DFT results

We ran Stillinger-Weber (force field) on HgZn3Se2Te2 in R3m (+2% uniaxial strain along [1-100]) and found that its strain energy is 2.172 meV/atom and its uniaxial stress (+ tensile, − compressive) is 1.277 GPa.

When Zn3Al in C2/m (+2% biaxial strain in the (010) plane, other dimensions held) is calculated with DFT-r2SCAN (remark: doubtful), the strain energy is 7.810 meV/atom.

We ran SCAN+rVV10 on ZrTi2Pt3Si3 in P3m1 (-2% biaxial strain in the (0001) plane) and found that its strain energy is 15.01 meV/atom and its ⟨σ_∥⟩ (tension positive) is -6.835 GPa.

When Ge2Si in Imm2 (-4.5% uniaxial strain along [001]) is calculated with Tersoff (force field), the strain energy is 15.11 meV/atom and the uniaxial stress (+ tensile, − compressive) is -4.770 GPa.

We ran rigid-ion Morse (force field) on ordered Ge0.5Si0.5O2 in Cmmm (+1.5% shear strain between [001] and [100]) and found that its strain energy is 1.335 meV/atom and its τ_shear is 3.216 GPa.

We ran DFT-r2SCAN on NiAs-type MgTe in P6_3/mmc (+4.5% shear strain between [1-100] and [11-20]) and found that its strain energy is 3.991 meV/atom and its τ_shear is 1.080 GPa.

When GaAlAsSb in P3m1 (-2.4% biaxial strain in the (0001) plane) is calculated with mBEEF, the strain energy is 16.81 meV/atom and the ⟨σ_∥⟩ (tension positive) is -4.446 GPa.

When tetragonal perovskite PbTiO3 (-3.6% uniaxial strain along [100]) is calculated with LAK, the strain energy is 7.541 meV/atom and the uniaxial stress (+ tensile, − compressive) is -4.664 GPa.

We ran AM05 on layered hexagonal MgMoN2 (+2% uniaxial strain along [0001], other dimensions held) and found that its strain energy is 5.895 meV/atom and its uniaxial stress (+ tensile, − compressive) is 10.27 GPa.

We ran DFT-r2SCAN on Be2SnSiP4 in I-4 (+2% biaxial strain in the (001) plane) and found that its strain energy is 7.239 meV/atom and its ⟨σ_∥⟩ (tension positive) is 3.087 GPa.

We ran MACE-MPA-0 (machine-learned potential) on CaTlSbBr2Cl4 in C2 (+3% uniaxial strain along [001], other dimensions held) and found that its strain energy is 1.325 meV/atom and its uniaxial stress (+ tensile, − compressive) is 0.375 GPa.

When In5As4Sb in R3m (+1.5% uniaxial strain along [11-20]) is calculated with DFT-HSE06, the strain energy is 1.443 meV/atom and the uniaxial stress (+ tensile, − compressive) is 1.081 GPa.

We ran DFT-PBEsol on alpha-Zn2V2O7 in C2/c (-1% uniaxial strain along [001]) and found that its strain energy is 0.457 meV/atom and its uniaxial stress (+ tensile, − compressive) is -1.093 GPa.

When RuPd5 in P-62m (-1.5% uniaxial strain along [11-20]) is calculated with MACE-MPA-0 (machine-learned potential), the strain energy is 1.579 meV/atom and the uniaxial stress (+ tensile, − compressive) is -2.232 GPa.

When Ba6Sr2MgCa3 in Imm2 (+1.5% uniaxial strain along [100]) is calculated with DFT-r2SCAN, the strain energy is 0.602 meV/atom and the uniaxial stress (+ tensile, − compressive) is 0.238 GPa.

When Sr2AgAuO4 in C2/m (-0.5% biaxial strain in the (100) plane) is calculated with DFT-PBEsol, the strain energy is 0.310 meV/atom and the ⟨σ_∥⟩ (tension positive) is -0.648 GPa.